BaAt2O7H2 (C2/c) by r²SCAN => electrons per atom (filled shells, Ba 5p) 5.9, band centre from the valence band top (filled shells, Ba 5p) -9.59 eV, electrons per atom (filled shells, At 6p) 2.1, band centre from the valence band top (filled shells, At 6p) -4.23 eV, electrons per atom (filled shells, O 2p) 5.0, band centre from the valence band top (filled shells, O 2p) -1.75 eV
YPd2Au8 (C2/m) by r²SCAN => unscreened plasma energy of free electrons 4.54 eV, least unscreened plasma energy over polarisations 4.24 eV, plasmonic quality −ε1/ε2 at 633 nm 0.36, sunlight absorbed by an opaque piece 38 %, daylight through a 10 nm film 29 %, width of hyperbolic range 0.00 eV